{"formula": "tetragonal BiOBr", "sg": "P4/nmm", "case": "neutral Br vacancy, 24-atom cell", "xc": "DFT-LDA", "remark": "doubtful: the moment doesn't fit the electron count, so bands are partly filled on this k-mesh", "net spin moment of the cell [μB]": 0.529, "largest spin moment on one atom [μB]": 0.097}
{"formula": "HfMoCN", "sg": "P3m1", "case": "neutral missing nitrogen atom (v_{N}), simulation box of 36 atoms", "xc": "DFT (PBEsol)", "mean outward shift of the defect site's first shell of neighbours [Å]": 0.023, "largest shift of a host atom [Å]": 0.030}
{"formula": "TiTaC", "sg": "R3m", "case": "(11-20) surface, 6.2 Å film", "xc": "DFT (PBE)", "work function [eV]": 2.85}
{"formula": "B20 CrSi (001) surface", "case": "11.4 Å thin film", "xc": "DFT (PBE)", "remark": "doubtful: it includes the strain energy of another functional's geometry", "surface energy [J/m2]": 2.34}
{"formula": "In2AlGaO6", "sg": "R3", "xc": "SevenNet-l3i5 (machine-learned potential)", "bulk modulus [GPa]": 182}
{"formula": "MgZnO2 (11-20) surface", "sg": "R3m", "case": "8.1 Å thin film", "xc": "DFT (PBEsol)", "electron affinity [eV]": 3.63}
{"formula": "CsCl-type MgPd", "sg": "Pm-3m", "case": "(110) surface, 9.0 Å film", "xc": "LDA (VWN)", "density of states within about 0.2 eV of the Fermi level [states/eV per atom]": 0.423}
{"formula": "TaNbAsP", "sg": "Imm2", "xc": "DFT (PBE)", "density of states within about 0.2 eV of the Fermi level [states/eV per atom]": 0.161, "mean Fermi velocity [10⁵ m/s]": 3.508}
{"formula": "SiO2", "sg": "I41/amd", "case": "(100) surface, 3.5 Å film", "xc": "DFT (PBEsol)", "surface energy [J/m2]": 1.00, "measured": "SiO2 (phase not stated): mean surface energy = 0.307 J/m² (silica)"}
{"formula": "Nb3NiZn", "sg": "I4mm", "xc": "DFT (PBE)", "volume [Å³/atom]": 16.0}
{"formula": "Cu3Al2", "case": "slab cut parallel to the (001) plane, ~10 Å thick ({103} of the parent tetragonal lattice), outermost Al replaced by In", "xc": "DFT (PBEsol)", "mean distance to the nearest neighbour [Å]": 2.488, "height between the outermost atoms [Å]": 9.511, "distance from a replaced site to the nearest atom of the rest of the film [Å]": 2.555}
{"formula": "Ba3SrCo4O12", "sg": "Pm", "xc": "DFT (PBEsol)", "formation energy [eV/atom]": -1.92}